Calculated properties

When BC2V6 (R-3) is calculated with DFT-PBEsol, the E_f is -0.41 eV/atom.
We ran DFT-PBEsol on orthorhombic perovskite SmScO3 and found that its E_f is -3.39 eV/atom.
When intermetallic ScTaAu8 (P4/m, No. 83) is calculated with DFT-PBEsol, the E_f is -0.33 eV/atom.
We ran DFT-r2SCAN on intermetallic CaPtAl4 (Cmcm, No. 63) and found that its E_f is -0.67 eV/atom.
We ran PET-OMat-S (machine-learned potential) on intermetallic V7W6 (R-3m, No. 166) and found that its E_f is 0.00 eV/atom.
When ScInAl2N4 (scandium indium aluminum nitride) (R-3m, No. 166) is calculated with PET-MAD-S 1.6 (machine-learned potential), the E_f is -1.18 eV/atom.
When intermetallic W4Cr5 (I4/mmm, No. 139) is calculated with MACE-MPA-0 (machine-learned potential), the E_f is 0.12 eV/atom.
We ran DFT-PBEsol on Co2Rh3NiAl6 (Immm) and found that its E_f is -0.82 eV/atom.
When intermetallic Pt2ZnGa2 (P4/mbm, No. 127) is calculated with DFT-PBEsol, the E_f is -0.49 eV/atom.
When Nb2AgF12 (niobium silver fluoride) (P-1, No. 2) is calculated with SevenNet-0 (machine-learned potential) (remark: doubtful: it includes the strain energy of another functional's geometry), the E_f is -2.57 eV/atom.
When LaY3In2 (Pmc21) is calculated with MACE-MPA-0 (machine-learned potential), the E_f is -0.39 eV/atom.
We ran TPSS on intermetallic HfZr5Ru4 (P4/mmm, No. 123) and found that its E_f is -0.52 eV/atom.